## MoTaLiO6 (space group No. 14), pair: Mo Ta
PET-MAD, in a cluster expansion on structures that the potential relaxed and DFT didn't results
cluster-expansion ordering energy based on a machine-learned interatomic potential: 3 meV/atom

## TaTi2B4 (space group No. 25), pair: Ta Ti
PET-MAD, in a cluster expansion on structures that the potential relaxed and DFT didn't results
cluster-expansion ordering energy based on a machine-learned interatomic potential: 21 meV/atom